DFT results

* CdPbSn2S3Se (space group Pm): PET-OMAD-S (machine-learned potential) bulk modulus 46 GPa
* ordered In0.4Al0.6As0.6P0.4 (space group R3m), under an applied pressure of 1.5 GPa: r2SCAN meta-GGA lattice constant a 4.054 Å, lattice constant c 49.58 Å, density 4.217 g/cm³, mean distance to the nearest neighbour 2.422 Å, shortest distance from Al to its first shell of neighbours 2.343 Å, longest distance from Al to its first shell of neighbours 2.468 Å
* HfSc3Ir2 (space group Fmm2): DFT-LDA (remark: doubtful: it includes the strain energy of another functional's geometry) formation energy -0.74 eV per atom
* TaNbWSi6 (space group Fmm2): HSE06 hybrid DFT density of states within about 0.2 eV of the Fermi level 0.213 states/eV per atom